1. clean ruthenium (0001) surface, reaction Ru(dmbd)(CO)3 → Ru(dmbd)(CO)2* + CO* (Ru(dmbd)(CO)3 = tricarbonyl(2,3-dimethylbutadiene)ruthenium) at a full inhibitor layer of bis(dimethylamino)dimethylsilane (bound by SiMe2(NMe2)2 → SiC6H17N2* + ½ H2; 1.9 per nm²), less one molecule per cell,, lateral cell area 1.57 nm², under 10 Pa of gas: transition-state theory on rev-vdW-DF2//r²SCAN+rVV10 (remark: not checked against measurements; with estimated vibrations) Arrhenius activation energy at 250 °C, relative to the adsorbed state 0.25 eV, log10 of the rate constant from the adsorbed state in s⁻¹ at 250 °C 10.7, lg(k_rev/s⁻¹), T = 250 °C 10.3, log10 of the gross forward rate per site in s⁻¹ at 250 °C, not corrected for the reverse reaction 4.1
2. adsorbate-free Cu(111), surface Cu atom (bonded to 9 Cu, and to 2 C of the adsorbate; 0.2 Å above the adsorbate-free surface's top heavy atom) beside intact adsorbed C2H4, surface concentration Γ = 1.14 nm⁻²: RPBE ΔSCF on r²SCAN+rVV10 geometries Cu 2p3/2 core-level binding energy (CLBE, Fermi-level reference, aligned to one measured peak) 933.01 eV, XPS chemical shift of Cu 2p3/2 from the substrate component 0.20 eV